formula	symmetry	system	functional	remark	highest optical phonon frequency at Γ [1/cm]
HfTiSe2Te2	Pm	on the lattice of HfZrSe2Te2	r2SCAN+D3(BJ)	without LO-TO splitting	252
SnB2O3H2	P31m	on the lattice of SnB2O3F2	rVV10	without LO-TO splitting	2254
GaAl3As2PSb	Pm	+1% biaxial strain in the (001) plane, other dimensions held	GFN1-xTB (tight binding)	without LO-TO splitting	393
Nb2VW	Fm-3m	-	PET-OMat-S (machine-learned potential)	without LO-TO splitting	238
ordered Ba0.25Ca0.75Ge2	R32	-3% uniaxial strain along [0001]	r2SCAN meta-GGA	without LO-TO splitting	251
chalcopyrite ZnSnAs2	I-42d	at 2 GPa	DFT (PBEsol)	without LO-TO splitting	252
RbReCl6	R-3	-1% biaxial strain in the (10-10) plane	r2SCAN meta-GGA	without LO-TO splitting	373
Sr2Au3Ge	R-3m	+0.75% biaxial strain in the (0001) plane	MACE-MPA-0 (machine-learned potential)	without LO-TO splitting	121